Simulation summary

formula & symmetry & system & theory & remark & result \\
\hline
titanium silicocarbide & P6$_3$/mmc & Mg diffusing interstitially & RPBE on r²SCAN geometries & not checked against measurements; a lower, disordered structure isn't counted & migration barrier within the (001) plane 0.18 eV; solution energy at the highest saddle point, relative to bulk Mg 2.63 eV \\
diamond cubic Si & Fd-3m & Sb on Si's site next to Se on Si's site, charge 0, spin 1/2, about C3v symmetry, nucleus: Se with 3 Si at 2.42 Å, part of the defect, 2.42 Å from the atom with the most spin & PBEsol on HSE06 geometries & probably depends on the cell's size; the isotropic part lacks core polarization; in a test radical the isotropic part was over 25% off the all-electron value & isotropic ⁷⁷Se hyperfine coupling constant 529 MHz; ⁷⁷Se dipolar hyperfine constant T (A∥ = A$_{iso}$ + 2T) 10.9 MHz \\
interstitial H in the SiO$_2$/Si(111) interface region & - & interface 2, 9.0 Å deep in Si, 2 bonded Si neighbours when charged +1, 1 when charged -1 & HSE06 hybrid DFT & one site in one model; a metastable level; this method missed its lab check & thermodynamic charge-state transition energy (0/-1) measured from the valence band top of amorphous SiO$_2$ 4.34 eV; trap depth below the conduction band of amorphous SiO$_2$, 0/-1 transition 3.13 eV \\
stibnite Sb2S3 & Pnma & Sc on Sb's site, on the 4c site with 5 S neighbours at a mean 2.70 Å & r²SCAN+rVV10 & - & net atomic charge of Sc from Bader analysis, defect charge state +2 1.86 e; net atomic charge of Sc from Bader analysis, defect charge state 0 1.85 e; net atomic charge of Sc from Bader analysis, defect charge state -2 1.85 e \\
monoclinic gallia & - & nearest-neighbor V$_{O}$–Ca$_{Ga}$ pair, charge +3, spin 1, on the Ga site with 4 O at a mean 1.84 Å and the O site with 3 Ga at a mean 1.91 Å, about C1 symmetry, nucleus: Ga with 4 O at 1.83 to 1.85 Å, 3.32 Å from the atom with the most spin & r²SCAN on HSE06 geometries & - & ⁶⁹Ga quadrupole coupling constant 15.2 MHz; local spin population from Voronoi analysis -0.004 electrons \\
monoclinic hafnium dioxide & - & nearest-neighbor Sc$_{Hf}$–N$_{O}$ pair, charge +1, spin 1/2, on the O site with 3 Hf at a mean 2.08 Å, about C1 symmetry, nucleus: Hf with 6 O at 2.05 to 2.24 Å and 1 N at 2.22 Å, 2.22 Å from the atom with the most spin & HSE06 hybrid DFT & the isotropic part lacks core polarization & principal component of A(¹⁷⁷Hf) with the smallest absolute value -17.6 MHz; ¹⁷⁷Hf HFC principal value A$_{ii}$ (second largest in magnitude) -18.3 MHz; hafnium-177 hyperfine interaction tensor eigenvalue farthest from zero -20.8 MHz \\
α-quartz SiO2 & P3221 & Ga on Si's site next to Mg on Si's site, in its lowest form at each charge & HSE06 hybrid DFT & the pair may not be bound; the supercell may bias an open shell's anisotropy; not checked against measurements & biaxial strain coefficient of the formation energy ((001) plane, tensile strain positive) in charge state -2, Fermi energy at the valence-band maximum -115 meV/%; minimum ∂E$_{form}$/∂ε over orientations, uniaxial tension along [100] with lateral relaxation, charge state -2, Fermi level at E$_v$ -79 meV/%; maximum strain derivative of the defect formation energy over orientations, uniaxial tension along [100], charge state -2, Fermi level at the VBM -25 meV/% \\
WCl$_5$ on hydroxylated bixbyite In$_2$O$_3$(111) with 3.4 bridging OH per nm² & - & molecular adsorbate, areal density 0.56 nm⁻² & RPBE-D3//r²SCAN+rVV10 & not checked against measurements; the gap nearly closes, so it's sensitive to the cell and method; a bond of the surface opens & adsorption energy, defined as E(adsorbate/surface) − E(surface) − E(free adsorbate) -3.11 eV \\
In-Ga-Zn oxide (amorphous, 1:2:1 metal atomic ratio) & - & O atom (bonded to 2 Ga and 2 Zn; 2.56 Å from the defect) at interstitial H (charge -1; as a hydroxyl; nearest metals Ga at 2.2 Å, Zn at 2.4 Å, Zn at 2.5 Å, Ga at 2.5 Å and Zn at 2.6 Å) & r2SCAN meta-GGA & such values missed their lab check; a learned potential made the glass; metals trap two of the electrons, and in HSE06 such forms are almost never as stable as charge +1; includes a lasting rearrangement of the glass & ¹⁷O C_Q 1.90 MHz; quadrupolar asymmetry 0.59 \\
disilicon dinitride oxide & Cmc2$_1$ & Sb$_{Si}$ defect, net spin moment: 0 μB for charge +1, 1 μB for charge 0 & r2SCAN meta-GGA & this method missed its lab check & (0/+) thermodynamic transition level above the valence band edge 2.39 eV; donor ionization energy (0/+) 3.24 eV \\
regular Si-O bond near the interface of SiO2 on relaxed Si0.25Ge0.75(001) & - & 0.4 Å into the Si0.25Ge0.75 from interface 1, total charge 0, reaction: Si-O + H2 → Si-H + H-O & r2SCAN meta-GGA & one path at one site in one model; the products have a lower arrangement; not checked against measurements & FS energy referenced to the separated reactants, neutral site and gas-phase H$_2$ 1.47 eV \\
two-step (AB) thermal ALD of W on single-crystal W(110), A = WCl$_6$, B = HCHO & - & doses: 10 Pa for 2 s then 100 Pa for 10 s, with 5 s purges & a mean-field microkinetic model on r²SCAN+rVV10//rev-vdW-DF2 (worse than guessing on published processes) & this model missed its lab check; saturation is unsure, as dense layers rebuild the surface; no growth of W, with solid WCl4 favoured; that may be false, as this functional puts deposition too far uphill & net per-cycle W growth at 100 °C 0.00 atoms/nm² \\
gaseous ZrF2(NH2) & - & name: amidodifluorozirconium & G0W0@ωB97X-D3(BJ)//ωB97X-D3(BJ) & not checked against measurements & binding energy of occupied level 1 counted down from the HOMO, degenerate levels counted once 7.1 eV; binding energy of occupied level 2 counted down from the HOMO, degenerate levels counted once 10.5 eV; binding energy of occupied level 3 counted down from the HOMO, degenerate levels counted once 13.4 eV; binding energy of occupied level 4 counted down from the HOMO, degenerate levels counted once 14.4 eV; binding energy of occupied level 5 counted down from the HOMO, degenerate levels counted once 14.8 eV; binding energy of occupied level 6 counted down from the HOMO, degenerate levels counted once 14.9 eV \\
zinc-blende InP & F-43m & Al migration by the interstitial mechanism, path: the lowest for long-range travel, charge +1 & DFT (PBEsol) & a rival form or path lies close; the same calculation in r2SCAN missed its lab check & lowest principal component of the activation elastic dipole tensor, transition state minus the orientation average of the ground state (positive if the crystal expands) -5.3 eV; intermediate principal value of the saddle-point elastic dipole tensor relative to the orientation-averaged ground state (positive = expansive) -5.3 eV; maximum eigenvalue of the elastic dipole difference P$_{saddle}$ − ⟨P$_{gs}$⟩, with ⟨ ⟩ the average over orientations (positive = expansive) 3.4 eV \\
In-Ga-Zn oxide (amorphous, 2:1:3 metal atomic ratio) & - & Zn atom (bonded to 4 O; 3.48 Å from the defect) at interstitial H (charge -1; as H on metal; nearest metals Zn at 1.5 Å, Zn at 1.8 Å, Zn at 1.9 Å, Zn at 2.9 Å and Zn at 3.4 Å) & r2SCAN meta-GGA & such values missed their lab check; a learned potential made the glass; usually not the lowest form at this charge; includes a lasting rearrangement of the glass & ⁶⁷Zn quadrupole coupling C_Q (eQV_zz/h) 25.6 MHz; quadrupolar asymmetry 0.63 \\
GaN(10$\bar{1}$0) with one fluorine (F) on each top Ga and one H on each top N, in which 4.1 N per nm² are replaced by 3 F each & - & reaction N(surface) + 3/2 F2(g) → 3 F(surface) + 1/2 N2(g), surface unit cell of 0.99 nm² & rev-vdW-DF2//r²SCAN+rVV10 & not checked against measurements & mean reaction energy between zero coverage and this coverage -8.60 eV \\
ordered Hf$_{0.5}$Zr$_{0.5}$O$_2$ & Pc & nearest-neighbor H$_{i}$–Al$_{Zr}$ pair, polar orthorhombic phase, Hf and Zr in alternate (001) planes, charge +1, spin 1/2, about C1 symmetry, nucleus: Zr with 7 O at 2.04 to 2.25 Å, 2.04 Å from the atom with the most spin & PBEsol on HSE06 geometries & a lower, rearranged state exists & ⁹¹Zr nuclear quadrupole coupling constant (NQCC) 32.7 MHz; local spin population from Voronoi analysis -0.012 electrons \\
amorphous In-Ga-Zn oxide (In:Ga:Zn = 1:4:1) & - & O atom (bonded to 3 In and 1 Ga; 2.65 Å from the defect) at an O vacancy holding one H (charge -1; as H on metal; the missing O was bonded to 2 Ga; nearest metals Ga at 1.9 Å, Ga at 2.3 Å, Zn at 2.6 Å, Ga at 2.9 Å and Zn at 3.0 Å) & HSE06 on r²SCAN geometries & such values missed their lab check; a learned potential made the glass; metals trap two of the electrons, and in HSE06 such forms are almost never as stable as charge +1 & ¹⁷O C_Q 2.23 MHz \\
amorphous Ga-Zn-O with Ga:Zn = 2:1 & - & Ga atom (bonded to 4 O; 2.52 Å from the defect) at interstitial H (charge +1; as a hydroxyl; nearest metals Zn at 2.4 Å, Ga at 2.4 Å, Ga at 2.5 Å, Zn at 2.6 Å and Ga at 2.7 Å) & LAK on r²SCAN geometries & such values missed their lab check; a learned potential made the glass & gallium-71 quadrupolar coupling C_Q -11.1 MHz \\
amorphous Ga-Zn-O with Ga:Zn = 1:1 & - & Zn atom (bonded to 6 O at 1.92 to 2.48 Å), quenched sample no. 5, free of defects & LAK on r²SCAN geometries & such values missed their lab check; a learned potential made the glass & ⁶⁷Zn quadrupole coupling C_Q (eQV_zz/h) -28.7 MHz \\
β-ZrF$_4$(100) with one additional formula unit of ZrF$_4$ & - & reaction Zr* + F* + HBr(g) → ZrBr* + HF(g) at the added Zr atom (originally bonded to 6 F), surface unit cell of 1.54 nm² & RPBE//r²SCAN+rVV10 & not checked against measurements & ΔE of ligand uptake 0.40 eV \\
decomposition of CCHCHCHCHC* into CCHCHCCHC* and H* over the Mo/Si-terminated (110) facet of MoSi$_2$ in its tetragonal phase & - & - & optB88-vdW//rev-vdW-DF2 & the same calculation in rev-vdW-DF2 missed its lab check; the barrier may be too low, as DFT didn't follow the whole path & forward barrier E$_a$,fwd, referenced to the adsorbed reactant 0.99 eV \\
4H-carborundum & P6$_3$mc & Mo$_{Si}$ defect, 4H polytype, charge +1, spin 1/2, on the quasi-cubic site of Si, about Cs symmetry, nucleus: C with 3 Si at 1.88 to 1.91 Å and 1 Mo at 1.98 Å, 1.98 Å from the atom with the most spin, mean of 2 alike & r²SCAN on HSE06 geometries & - & local spin population from Voronoi analysis 0.019 electrons \\
aluminium nitride & - & nearest-neighbor V$_{N}$–Sc$_{Al}$ pair, lowest formation energy configuration for each q & DD-r²SCAN & not checked against measurements & (0/+) thermodynamic transition level above the valence band edge 4.11 eV; pressure derivative of the (+1/0) level position above the valence-band maximum 1 meV/GPa; pressure coefficient of the depth of the (+1/0) charge transition level below the conduction band edge 43 meV/GPa \\